DFT results

NaCaLuH6 (P-6), neutral He(i), relative to the pure elements, supercell of 27 atoms by r²SCAN+rVV10 → E_f 0.77 eV
In6GaAlN8 (Pm), neutral V(In) (site 4 of 6), relative to the pure elements, supercell of 32 atoms by r²SCAN+D4 (remark: doubtful: it includes the strain energy of another functional's geometry) → E_f 6.43 eV
Ca6AgGa5 (Cmmm), neutral V(Ca) (next to 2 Ag and 6 Ga), relative to the pure elements, supercell of 36 atoms by HSE06 (remark: doubtful: it includes the strain energy of another functional's geometry) → E_f 1.72 eV
PbCdOCl2 (P21/c), neutral V(Cl) (2-fold site), relative to the pure elements, supercell of 40 atoms by r²SCAN+rVV10 (remark: doubtful: it includes the strain energy of another functional's geometry) → E_f 3.89 eV
Ba2Zn4InGe3 (P-4m2), neutral Zn vacancy (site 1 of 3), 30-atom cell, from the pure elements by HSE06 (remark: doubtful: it includes the strain energy of another functional's geometry) → E_f 1.16 eV
Ti10Ge3Si3 (P-62m), neutral V(Ge), relative to the pure elements, supercell of 32 atoms by PBEsol → E_f 4.12 eV
SrPd2ZnGa (I-4m2), neutral V(Pd), relative to the pure elements, supercell of 25 atoms by OFR2 (remark: doubtful: it includes the strain energy of another functional's geometry) → E_f 1.54 eV
AgSn2 (I4/mmm), neutral Sn(Ag), 27-site supercell, μ_Ag at the Ag-rich limit by LDA (remark: doubtful: it includes the strain energy of another functional's geometry) → E_f -0.09 eV
Ti3MoRuCo (P4mm), neutral V(Ti) (next to 4 Co, 4 Ru and 6 Ti), relative to the pure elements, supercell of 24 atoms by r²SCAN+rVV10 → E_f 3.53 eV
UNi4Zn (F-43m), neutral V(U), relative to the pure elements, supercell of 24 atoms by r2SCAN → E_f 2.30 eV
K3LiIrO4 (C2/c), neutral V(K) (9-fold site), relative to the pure elements, supercell of 36 atoms by PBEsol → E_f 1.85 eV
TiSn2 (Fddd), neutral Ti vacancy, 36-atom cell, Ti-rich by MACE-MPA-0 (machine-learned potential) → E_f 1.67 eV